DFT results

We ran PET-OMat-S (machine-learned potential) on Ti₅TaC₄ in P3m1, trigonal (remark: without LO-TO splitting) and found that its top optical phonon is 666 cm-1.
When ZrMoN₂ in P6̄m2, hexagonal is calculated with PET-OMAD-S (machine-learned potential) (remark: without LO-TO splitting), the top optical phonon is 619 cm-1.
We ran PET-OMat-S (machine-learned potential) on Al₂CS in P3m1, trigonal (remark: without LO-TO splitting) and found that its top optical phonon is 706 cm-1.
When Pb2BiNbO6 in P4/mmm is calculated with MACE-MPA-0 (machine-learned potential) (remark: without LO-TO splitting), the top optical phonon is 690 cm-1.